DFT results

Crystal & System & Theory & Remark & Segregation energy from a substitutional site in bulk Ir (negative if bound) (most stable site) [eV] \\
\hline
Ir (fcc) sigma-3 (111)[1$\bar{1}$0] symmetric tilt grain boundary containing Sn & solute coverage of one atom per 0.77 nm² & r²SCAN & this method missed its lab check & -0.10 \\